formula	symmetry	theory	crystallographic density D$_x$ [g/cm³]	avg. NN distance r$_{NN}$ [Å]	a-axis lattice constant [Å]	cell parameter along the c axis [Å]	average distance from the Li site to its 12 nearest neighbors [Å]
PdPtLiZn	I4/mmm	r2SCAN	11.61	2.579	4.254	11.82	2.710